Simulation summary

When rhombohedral MgPbF6 (R-3) is calculated with r²SCAN, the bulk/shear modulus ratio is 0.90, the speed of longitudinal sound waves is 3.35 km s⁻¹, the v_t is 2.24 km s⁻¹, the v_m is 2.45 km s⁻¹, the θ_D is 304 K and the minimum phonon thermal conductivity is 0.76 W/m·K.
When cubic ordered W0.5Mo0.5Cr2 (F-43m) is calculated with r²SCAN, the E_f is 0.29 eV/atom.
We ran r2SCAN+U+rVV10 on trigonal VSnCsBr6 (P312) and found that its E_hull is 90 meV atom⁻¹, its crystallographic density D_x is 3.80 g cm⁻³ and its DFT+SOC formation energy is -1.176 eV/atom.
When cubic InZn3K4F12 (Im-3m) is calculated with r²SCAN, the volume is 14.4 Å^3/atom.
When rhombohedral OsSc6O12 (R-3) is calculated with r²SCAN, the magnetization M is 0.00 μ_B/atom.
We ran r²SCAN on monoclinic GdS2H (P2_1/m) and found that its zz component of the Gd electric-field-gradient tensor in its principal axis system is -2.71 ×10²¹ V/m², its asymmetry parameter of the electric field gradient at Gd is 0.12, its magnitude of e²qQ/h at the Gd site is 83.3 MHz, its maximum gadolinium nuclear quadrupole resonance (NQR) frequency is 41.7 MHz, its zz component of the H electric-field-gradient tensor in its principal axis system is 2.20 ×10²¹ V/m² and its asymmetry parameter of the electric field gradient at H is 0.01.
We ran r²SCAN on IrPtZn2 (P4/mmm) and found that its volume-normalized absorption cross section of a small nanosphere in water (400–700 nm) is 19 μm²/μm³ and its volume-normalized absorption cross section of a small nanosphere in water (700–1350 nm) is 5.3 μm²/μm³.
When La2PdGa10 (I4/mmm) is calculated with r²SCAN, the plasma energy ħω_p is 3.36 eV, the RMS Fermi velocity is 5.74 ×10⁵ m/s, the ρλ is 28.2 ×10⁻¹⁶ Ω m², the plasma frequency along the direction where it is lowest is 2.30 eV, the maximum plasma energy ħω_p is 3.78 eV and the best-axis ρλ is 23.3 ×10⁻¹⁶ Ω m².
When (NO)(SO3Cl) (P21/c) is calculated with HSE, the calculated band gap E_g is 3.38 eV.
When La10Ge3Bi3 (P-62m) is calculated with r²SCAN, the La–Ge nearest-neighbor distance is 3.17 angstrom, the La–La nearest-neighbor distance is 3.18 angstrom and the La–Bi nearest-neighbor distance is 3.23 angstrom.
When rhombohedral Y3ErS6 (R-3) is calculated with r2SCAN+rVV10 shifted to the HSE06 gap (remark: 4f levels left out), the direct absorption onset at α = 1 μm⁻¹ is 3.76 eV, the calculated onset energy in excess of the band gap E_g is 0.14 eV, the direct absorption onset at α = 10 μm⁻¹ is 4.07 eV, the linear absorption coefficient (direct transitions, 589 nm) is 0.00 per μm and the limiting efficiency of a 0.5-micrometre-thick solar cell based on the direct absorption spectrum is 0.5 %.
When tetragonal Ru2TiSc (P4/mmm) is calculated with r²SCAN, the average imaginary part of the interband relative permittivity (800–2500 nm) is 11.
We ran r²SCAN on tetragonal Zn2Cu3Ta (P4/mmm) and found that its magnitude of e²qQ/h at the Zn site is 1.43 MHz and its maximum zinc nuclear quadrupole resonance (NQR) frequency is 0.429 MHz.
We ran r²SCAN on tetragonal Zn5TiSc4 (P4/mmm) and found that its Ti–Zn nearest-neighbor distance is 2.75 angstrom and its Sc–Zn nearest-neighbor distance is 2.87 angstrom.
We ran r²SCAN on orthorhombic AlAgMg (Imma) and found that its incompressibility is 82 GPa.
We ran r2SCAN+U on triclinic VNb4MgO12 (P1) and found that its incompressibility is 116 GPa.
We ran r2SCAN+U on monoclinic UKCl6 (C2) and found that its U–Cl nearest-neighbor distance is 2.53 angstrom and its K–Cl nearest-neighbor distance is 3.12 angstrom.
We ran r2SCAN+rVV10 shifted to the HSE06 gap on orthorhombic NpScAgSe4 (Imma) and found that its refractive index in the long-wavelength limit is 2.75, its ion-clamped dielectric constant is 7.57, its refractive index at 589 nm is 3.28, its birefringence Δn at long wavelengths is 0.106, its birefringence Δn at 589 nm is 0.205 and its direct absorption onset at α = 1 μm⁻¹ is 1.96 eV.
We ran r2SCAN+U on A-site-ordered perovskite Fe4Cu3TbO12 and found that its CBM effective mass is 14.00 m0.
When tetragonal Ir4Rh5Co (P4/mmm) is calculated with r²SCAN, the plasma energy ħω_p is 6.60 eV, the RMS Fermi velocity is 4.59 ×10⁵ m/s, the ρλ is 5.64 ×10⁻¹⁶ Ω m², the plasma frequency along the direction where it is lowest is 3.96 eV, the maximum plasma energy ħω_p is 7.59 eV and the best-axis ρλ is 4.33 ×10⁻¹⁶ Ω m².
We ran HSE on orthorhombic CoBaN (Pnma) and found that its calculated min. direct gap is 0.90 eV.
We ran r²SCAN on the 121Sb Mössbauer parameters of tetragonal NaZnSb (sodium zinc antimonide) (P4/nmm) and found that its Sb isomer shift δ (vs. InSb) is 0.73 mm/s, its eQV_zz(Sb) is 0.30 mm/s, its zz component of the Sb electric-field-gradient tensor in its principal axis system is -0.69 ×10²¹ V/m² and its asymmetry parameter of the electric field gradient at Sb is 0.00.
We ran r²SCAN on monoclinic Cu2AcKH6 (C2/c) and found that its electron effective mass m_n* (density of states) is 0.61 m0, its electron effective density of states (Nc) at 300 K is 1.2e+19 cm⁻³, its ΔE to next CB is 0.60 eV, its hole mass is 1.0 m0, its m_h* (DOS) is 1.0 m0 and its effective DOS N_v (T = 300 K) is 2.6e+19 cm⁻³.
We ran r²SCAN on monoclinic EuCs3F7 (Cm) and found that its europium site moment is 5.48 Bohr magnetons.